Q: What does v2-sregTM give for As substituting for Bi in Ti4C3Bi in P63/mmc (25% As)?
A: The density of states N(E) averaged over approximately E$_F$ ± 0.4 eV is 0.449 states/eV per atom.

Task: estimate the r²SCAN+D3(BJ)+SOC result for tetragonal SrRh$_4$Si$_3$ in #123.
Answer: density of states N(E) averaged over approximately E$_F$ ± 0.4 eV 0.353 states/eV per atom

Task: estimate the HISS result for the point defect $\mathrm{V_{Ni}}^{0}$ (site 3 of 3) in tetragonal Y$_2$Ni$_4$ZnAs$_3$ in #115 (simulation box of 30 atoms).
Answer: density of states N(E) averaged over approximately E$_F$ ± 0.4 eV 0.349 states/eV per atom

Q: What does DFT-PBEsol give for Au substituting for Pd in MgPtPd2 in P4/mmm (1 in 16)?
A: The density of states N(E) averaged over approximately E$_F$ ± 0.4 eV is 0.816 states/eV per atom.

Q: What does r²SCAN+D3(BJ)+SOC give for the point defect $\mathrm{V_{N}}^{0}$ in tetragonal Mg$_2$YSnN in #123 (simulation box of 30 atoms)?
A: The density of states N(E) averaged over approximately E$_F$ ± 0.4 eV is 0.180 states/eV per atom.

Q: What does r²SCAN+rVV10 give for C15 NbCo$_2$?
A: The density of states N(E) averaged over approximately E$_F$ ± 0.4 eV is 1.418 states/eV per atom.

Q: What does WC give for Zr8Ga2BC in P422?
A: The density of states N(E) averaged over approximately E$_F$ ± 0.4 eV is 1.018 states/eV per atom.

Q: What does DFT (LDA) give for the point defect $\mathrm{Ge_{i}}^{0}$ in monoclinic Ge$_5$Si$_2$C$_9$ in #6 (simulation box of 32 atoms)?
A: The density of states N(E) averaged over approximately E$_F$ ± 0.4 eV is 0.130 states/eV per atom.

Q: What does r²SCAN-L give for VPd3 in Pm-3m (remark: not the ground state)?
A: The density of states N(E) averaged over approximately E$_F$ ± 0.4 eV is 0.954 states/eV per atom, the spin polarization near the Fermi level is 68.75 % and the highest spin moment of any atom is 1.435 Bohr magnetons.

Q: What does OFR2 give for cubic Fe$_{13}$Ge$_3$ in #221?
A: The density of states N(E) averaged over approximately E$_F$ ± 0.4 eV is 0.822 states/eV per atom, the spin polarization near the Fermi level is -33.26 % and the highest spin moment of any atom is 2.608 Bohr magnetons.

Q: What does LAK give for the point defect $\mathrm{Nb_{Sn}}^{0}$ (site 2 of 2) in orthorhombic NbMoSn$_2$S$_8$ in #25 (simulation box of 24 atoms)?
A: The density of states N(E) averaged over approximately E$_F$ ± 0.4 eV is 0.354 states/eV per atom.

Q: What does DFT-PBEsol give for Al substituting for Sn in URuSn in P31m (1 in 9)?
A: The density of states N(E) averaged over approximately E$_F$ ± 0.4 eV is 1.827 states/eV per atom, the spin polarization near the Fermi level is 57.11 %, the net spin magnetization integrated over the cell is 12.03 Bohr magnetons and the highest spin moment of any atom is 1.468 Bohr magnetons.